First-principles data

1. Ba2SrTi3O9 in Pm, N substituting for O (site 1 of 9), 5.56% N: PBE lattice parameter along the a axis 3.988 Å, b 3.945 Å, lattice constant c 12.70 Å, average distance from the dopant site to its nearest neighbor 2.049 Å, atomic volume change ΔΩ/Ω_0 1.815 %
2. ordered W₀.₅Mo₀.₅GeSi(010) slab in Cmmm, #65, film 8.1 angstroms in thickness: PBE mean nearest-neighbour (NN) spacing 2.562 Å, film thickness t from the outermost nuclear positions 7.234 Å, shortest interatomic distance 2.427 Å
3. Al₃PAsSb(112̄0) slab in P3m1, #156, film 8.2 angstroms in thickness: PBE+D3(BJ) EA 4.26 eV
4. ordered PbHf₀.₅Zr₀.₅O₃ in P4/mmm, #123: MACE-MPA-0 (machine-learned potential) volume per atom 14.6 A^3/atom
5. BiSbTe₃, two-dimensional crystal: SCAN EA 4.50 eV
6. Cd₅Zn₂SSe₆ in R3m, #160, Cd_Zn⁰ (site 2 of 2), 42-atom host supercell: HSE06@PBE computed widest gap in the density of states around E_F 1.459 eV, computed occupied-unoccupied gap 1.459 eV
7. gamma-LiAlO₂, Co_Al, 1/8 substitution: PBEsol net μ_spin per cell 4 μB, largest local magnetic moment (spin contribution) 2.645 μB
8. ordered In₀.₂Ga₀.₄Al₀.₄P₀.₄As₀.₆ in Pm, #6: PBEsol formation energy from the elements -0.35 eV atom⁻¹
9. Ni2MnGa in I4/mmm: PBE lattice parameter along the a axis 3.814 Å, lattice constant c 6.726 Å, density ρ 8.215 g/cc, mean nearest-neighbour (NN) spacing 2.543 Å, shortest interatomic distance 2.543 Å [lab value: a = 3.852, c = 6.58 Å (non-modulated tetragonal martensite); Ni2MnGa (L21, Fm-3m): density = 8.13 g/cm³ (293 K, X-ray density from cell 5.827 A, X-ray diffraction)]
10. Sr₂ZrSnO₆(100) slab in P4/mbm, #127, film 11.6 angstroms in thickness: r2SCAN IP 6.25 eV
11. ZrSn₂S₆ in C2/m, #12, two-dimensional crystal, 2-layer: r²SCAN+D3(BJ) cleavage energy 0.30 J m⁻²
12. PdNiIn3 in P3m1, (11-20) surface, 8.9 Å film: PBEsol mean nearest-neighbour (NN) spacing 2.636 Å, film thickness t from the outermost nuclear positions 6.946 Å, shortest interatomic distance 2.552 Å